PBEsol gives perovskite SrTiO3:Ca (4 Ca_Sr per 8 f.u.) (single SQS, (110) film under -2% biaxial strain, space group Pm, pseudocubic axes a ≤ b) (remark: not checked against measurements; the perovskite cell's tilts and polarity may come from its cation order; for one orientation of the dopants) a mean bond angle at the anions that join octahedra of 159.7 degrees and a largest deviation of a cell angle from 90° of 2.0 degrees. r²SCAN+rVV10 gives Ruddlesden-Popper-type Ba3Sn2O7 (I4/mmm symmetry, relaxed to zero stress, a ≤ b along the ideal RP parent axes) (remark: not checked against measurements) a mean bond angle at the anions that join octahedra of 179.0 degrees. PBEsol predicts that perovskite CaTiO3:La,Ga (2 La_Ca + 2 Ga_Ti per 8 f.u.) (stress-free crystal modeled by one SQS with Pm symmetry, pseudocubic lattice constants a ≤ b ≤ c) (remark: not checked against measurements; the perovskite cell's tilts and polarity may come from its cation order) has a mean bond angle at the anions that join octahedra of 154.9 degrees and a largest deviation of a cell angle from 90° of 0.6 degrees. PBEsol gives SrCeO3 perovskite (space group 62 (Pnma), zero applied stress, pseudo-cubic basis with c ≥ b ≥ a) (remark: not checked against measurements) a mean bond angle at the anions that join octahedra of 144.8 degrees and a largest deviation of a cell angle from 90° of 1.5 degrees.